Calculated properties

Within DFT (PBEsol), LiRuO3 (space group C2/m, no. 12) is found to have a bulk modulus of 100 GPa.

Co2Ni2Cu (space group P-3m1, no. 164) was studied in PET-OMat-S (machine-learned potential), where its bulk modulus equals 173 GPa.

BaPdCuGa2 (space group P4/nmm, no. 129) was studied in PET-OMat-S (machine-learned potential), where its bulk modulus equals 46 GPa.

Ca3Au9Sn2 (space group C2/m) was studied in DFT (PBEsol) (remark: doubtful: it relaxed to a cell whose proportions differ from the given one's by over 8%), where its bulk modulus equals 86 GPa.

Within PET-OMat-S (machine-learned potential), Pb2Cd2Sn4Te3S5 (space group Cm, no. 8) is found to have a bulk modulus of 31 GPa.

Within DFT (PBEsol), Cs5H4Br (space group C2/m, no. 12) is found to have a bulk modulus of 9 GPa.

Ru2BC3 (space group Fmm2, no. 42) was studied in r2SCAN meta-GGA, where its bulk modulus equals 239 GPa.

VMo3B4 (space group Pm, no. 6) was studied in r2SCAN meta-GGA, where its bulk modulus equals 314 GPa.

TiTaW2 (space group F-43m, no. 216) was studied in EAM (force field), where its bulk modulus equals 204 GPa.

Within MACE-MPA-0 (machine-learned potential), Ti3VRh4 (space group I4/mmm) is found to have a bulk modulus of 188 GPa.

Ti3Co2Ni (space group C2/c, no. 15) was studied in MACE-MPA-0 (machine-learned potential), where its bulk modulus equals 158 GPa.

Ti2Pt3Zn2 (space group R-3m, no. 166) was studied in SevenNet-0 (machine-learned potential), where its bulk modulus equals 122 GPa.